rev-vdW-DF2 gives a freestanding sheet of ordered PdTe0.5Se1.5 [P2_1, no. 4] (1L nanosheet) a cleavage energy of 0.48 J/m2.